HSE06 on r2SCAN geometries predicts that a Ga atom (bonded to 4 O; 3.36 Å from the defect) at an O vacancy holding two H (charge +2; as one H on metal and a hydroxyl; the missing O was bonded to 1 In, 1 Ga and 1 Zn; nearest metals In at 2.0 Å, Ga at 2.0 Å, Zn at 2.5 Å, Zn at 2.9 Å and Ga at 2.9 Å) in amorphous phase of InGaZnO₄ (3 K/ps quench) (remark: such values missed their lab check; a learned potential made the glass) has a quadrupole coupling C_Q of ⁷¹Ga of -11.2 MHz.